With r²SCAN+rVV10, we obtain for the reaction nPrCOOH → C4H7O* + O* + H* (in which further bonds part too; nPrCOOH = butanoic acid) on bare W(110) (1.13 nm² cell) a d_TS(O–H) of the bond cleaved in the reaction of 1.23 angstrom, a lower limit of the transition-state imaginary frequency of 1372 1/cm and a ΔZPE‡ relative to the separated reactants of -0.22 eV.